Simulation summary

Crystal	Symmetry	System	Method	Remark	γ_surf [J m⁻²]
FeCo7	Im-3m	(321) surface	r2SCAN meta-GGA	-	2.72
orthorhombic Ca2Pd2Ge (101)	Fdd2	-	r2SCAN meta-GGA	-	1.01
orthorhombic RbCuZrS3 (130)	Cmcm	-	r2SCAN meta-GGA	-	0.38
rhombohedral LiCa3OsO6 (10-11)	R-3c	-	r2SCAN meta-GGA	may be polar	1.36
rhombohedral Li2HfTeO6 (11-23)	R3	-	r2SCAN meta-GGA	-	1.54
trigonal TeSe (11-20)	P3_121	-	r2SCAN+rVV10	-	0.25
BiInTe2	R-3m	(10-14) surface	r2SCAN+rVV10	-	0.36
orthorhombic Y3Au (031)	Pnma	-	r2SCAN meta-GGA	-	1.08
cubic MgTi4O8 (100)	F-43m	-	r2SCAN meta-GGA	-	0.77
half-Heusler YNiBi (210)	F-43m	treated as non-magnetic	GGA-PBEsol	-	1.36
orthorhombic BaRh5P3 (010)	Cmcm	-	r2SCAN meta-GGA	-	1.40
Ba2MnF6	P-3m1	(10-11) surface	r2SCAN+U	perhaps lowered by a distortion	0.57
monoclinic Na8As2Se (11-1)	C2/m	-	r2SCAN+rVV10	perhaps lowered by a distortion	0.36
tetragonal Ti4ZnGa5 (211)	P4/m	-	r2SCAN meta-GGA	-	1.56
monoclinic Zn5In2Te8 (110)	P2	-	r2SCAN+rVV10	-	0.53
cubic RuPS (110)	P2_13	-	r2SCAN+rVV10	-	1.13
monoclinic SrFeSbO5 (100)	C2/c	-	r2SCAN+U	-	1.05
CaZnSn	P63/mmc	(10-13) surface	r2SCAN meta-GGA	-	0.85
tetragonal MgGa2SnN4 (110)	I-4	-	r2SCAN meta-GGA	may be polar	2.02
cubic Y4AuGa12 (100)	Im-3m	-	r2SCAN meta-GGA	-	1.10
double perovskite NiMnSc2O6 (101)	-	-	r2SCAN+U	-	1.75
orthorhombic Hf6TcFe5 (123)	Immm	treated as non-magnetic	r2SCAN meta-GGA	-	2.72
trigonal K2Al2Sb2O7 (0001)	P-3m1	-	r2SCAN meta-GGA	-	0.25
KSbO3-type Bi3Ir3O11 (100)	-	-	r2SCAN meta-GGA	-	1.07